Computed values

Sr5Ag (No. 123), (100) biaxial strain, ε = -2%
functional: GGA-PBEsol
density of states within about 0.2 eV of the Fermi energy: 0.888 states/eV per atom
elastic strain energy: 4.652 meV/atom
average in-plane stress (tensile positive): -0.878 GPa

MnNi5Pd2 (No. 139)
functional: GGA-PBEsol
density of states within about 0.2 eV of the Fermi energy: 1.393 states/eV per atom
spin polarisation near the Fermi level: -12.81 %
largest local spin magnetic moment μ_spin: 3.097 μ_B